DFT results

BeHgCdTe3 in Imm2 by HSE => V/N 31 Å3/atom
cubic NbIrPb in F-43m, no. 216 by optB88-vdW => calculated bandgap 0.7 eV